| compound | symmetry | functional | work function φ [eV] |
|---|---|---|---|
| (0001)-oriented In₃Se₂S₂ surface | R3̄m | r²SCAN | 3.97 |